DFT results

## OH on clean anatase TiO2(001), associative (non-dissociative) adsorption at 0.78 nm⁻²
r2SCAN+rVV10 results
remark: the real surface's reconstruction is left out; the surface is metastable, as it has a lower form; a bond of the surface opens
shortest O_ads–Ti_surf bond distance: 1.74 Å
shortest O-H···O hydrogen bond length, from the adsorbate's H to the acceptor: 1.50 Å
largest change in d(O–H) from the free to the adsorbed molecule: 0.051 Å